Calculated properties

According to r²SCAN, V8Ni3Pd in C2/m, #12 has an energy of formation of -0.13 eV/atom.
At the GGA-PBEsol level, Ga2Al3P2Sb3 in R3m, #160 (remark: without LO-TO splitting) shows a top optical phonon of 374 cm-1.
According to SevenNet-l3i5 (machine-learned potential), RbAg2YCl6 in R-3, #148 has a volume of 33.1 Å³/atom.
According to PET-OMat-S+D3(BJ) (machine-learned potential), KAsS2 in P-3m1 has a bulk modulus of 50 GPa.
At the PET-OMAD-S (machine-learned potential) level, BaSr3Cl4Br4 in I4mm, #107 shows a bulk modulus of 33 GPa.
At the r²SCAN level, CoIrGe2 in Pmn21, #31 ([010] axis strained uniaxially by +2%) shows a longest distance from Ir to its first shell of neighbours of 3.046 Å and a mean transverse strain of -1.049 %.
At the GGA-PBEsol level, In3GaP3As in Cm, #8 (under biaxial strain of +2.4% in the (001) plane, other dimensions fixed) (remark: without LO-TO splitting) shows a top optical phonon of 320 cm-1.
At the BEEF-vdW level, Y2C electride in R-3m, #166 ((0001)-plane biaxial strain: -1.6%) shows a lowest optical phonon at the zone centre (negative if imaginary) of 130.6 cm⁻¹.
At the DFT-LDA level, ZnCd2HgS4 in P-42m shows a volume of 22.9 Å³/atom.
According to HSE, V4MoC4 in I4/m (remark: without LO-TO splitting) has a top optical phonon of 762 cm-1.
At the r²SCAN level, KP3 in I4/mcm, #140 shows a static permittivity of 8.1.
At the GGA-PBEsol level, CuAgAl2Se2Te2 in P1, #1 (remark: doubtful) shows a mean electronic relative permittivity of 9.024 and a long-wavelength refractive index (mean over directions) of 3.004.